Computed values

PBEsol+D3(BJ) predicts that CsRbLi4BiSb (#25) (at 4 GPa) has a theoretical Eg of 0.97 eV.

r2SCAN gives CuAg2C3N3S3 (Cm) an average electron effective mass of 0.59 mₑ.

HSE06 gives ordered Al0.25In0.75P0.75Sb0.25 (#6) (+2.4% uniaxial strain along [100], other dimensions held) a theoretical smallest valence-to-conduction band gap at the same k-point of 0.730 eV, an elastic strain energy of 4.444 meV atom⁻¹ and an axial stress under uniaxial loading (tensile positive) of 2.257 GPa.

PBEsol gives ordered Ge0.4375Si0.5625 (#156) (remark: without LO-TO splitting) an ω_max(Γ) of 483 1/cm.

HSE12s gives Y6SbO12 (#148) a theoretical Eg of 0.00 eV.

r2SCAN+D4 gives ordered BiTeI0.75Cl0.25 (#8) a formation energy from the elements of -0.57 eV/atom.

mBEEF gives TiSi3C4 (#156) a hole eff. mass (directional harmonic avg.) of 0.708 mₑ.

r2SCAN+D4 gives ε-indium monoselenide a volume of 29.8 Å³ per atom.

optB88-vdW predicts that VMoAs2 (#164) has a density of states within about 0.2 eV of the Fermi energy of 0.629 states/eV per atom and a mean magnitude of the group velocity on the Fermi surface of 3.053 10⁵ m/s.

PBEsol predicts that CuAlGaS3Br (#8) (remark: doubtful) has a static dielectric constant ε0 of 8.4.

r2SCAN predicts that Hg2Mg2Se3Te (P-4m2) has a hole eff. mass (directional harmonic avg.) of 0.236 mₑ.

LDA predicts that BiGaTe3 (#36) (remark: doubtful: it includes the strain energy of another functional's geometry) has a formation energy from the elements of -0.19 eV/atom.

MS2 gives RbLaF4 (#123) (remark: doubtful: it includes the strain energy of another functional's geometry) a formation energy from the elements of -3.63 eV/atom.

r2SCAN predicts that CrHfWN3 (P3m1) (on the lattice of CrTiWN3) (remark: without LO-TO splitting) has an ω_max(Γ) of 717 1/cm.

GW (G0W0@r2SCAN) predicts that NaIn2GaI4 (#10) has a theoretical Eg of 2.41 eV.

PET-OMAD-S (machine-learned potential) gives HfTaNbSi6 (#3) a bulk modulus K of 158 GPa.

WC predicts that MgCu4In (F-43m) has a theoretical Eg of 0.00 eV.

PBEsol gives Cs2LiCdF6 (#139) a frequency of the lowest Γ-point optical mode (negative values denote imaginary frequencies) of 76.13 1/cm.

MS1 predicts that La2O2BrI (P4mm) (remark: doubtful: it includes the strain energy of another functional's geometry) has a formation energy from the elements of -3.08 eV/atom.

PBEsol+DMFT gives Ag2CoBr4 (I-42m) a maximum PM-phase persistent d-shell moment of 2.898 μ_B and a largest instantaneous d-shell magnetic moment of 2.917 μ_B.

r2SCAN gives Sn2Ge2RuP4 (#1) a formation energy from the elements of -0.18 eV/atom.

HSE06 gives CoCuAg8 (#65) (remark: not the ground state) a theoretical Eg of 0.00 eV.

PBEsol gives MgO (magnesia) (#136) (-1.5% uniaxial strain along [110]) an elastic strain energy of 1.145 meV atom⁻¹ and an axial stress under uniaxial loading (tensile positive) of -1.944 GPa.

rev-vdW-DF2 gives La2PtTe (#166) (remark: without LO-TO splitting) an ω_max(Γ) of 141 1/cm.

r2SCAN predicts that Au6Bi3Te2Se (#8) has a density of states within about 0.4 eV of the Fermi energy of 0.374 states/eV per atom, a G_VRH of 16.99 GPa, a Young's modulus E in the Hill approximation of 46.59 GPa, a VRH Poisson's ratio of 0.371, a vL (polycrystal) of 2.622 km s⁻¹ and a transverse sound velocity vt of the polycrystalline aggregate of 1.186 km s⁻¹.

r2SCAN gives HgMoO4 (mercury(II) molybdate) (#15) (-2.4% biaxial strain in the (100) plane) (remark: without LO-TO splitting) an ω_max(Γ) of 926 1/cm.

r2SCAN+SOC predicts that Hf2Co (#140) has a theoretical Eg of 0.00 eV. Experimentally, Hf2Co (E9_3, Fd-3m) has a band gap of 0 eV (a metal, no gap).

LDA predicts that SrHOI (#186) (remark: doubtful: it includes the strain energy of another functional's geometry) has a formation energy from the elements of -2.15 eV/atom.

r2SCAN gives Mg2Ni3In (#166) a ρλ along the c-axis of 10.52 10⁻¹⁶ Ω m².

HSE06 predicts that Sc2AgGa (#225) has a mean magnitude of the group velocity on the Fermi surface of 4.685 10⁵ m/s.

PBEsol gives Ag2CdSnS4 (#6) (+3% uniaxial strain along [100]) a frequency of the lowest Γ-point optical mode (negative values denote imaginary frequencies) of 28.10 1/cm.

r2SCAN0 predicts that Pb3Sn3Se2Te4 (C2/m) (+3% biaxial strain in the (010) plane, other dimensions held) has a theoretical Eg of 1.31 eV.